Calculated properties

crystal  functional  minimum adsorbate–surface F–W distance [angstrom]  F-H bond length of the adsorbed species [angstrom]
HF adsorbed on the W(110) surface  rev-vdW-DF2  2.44  0.97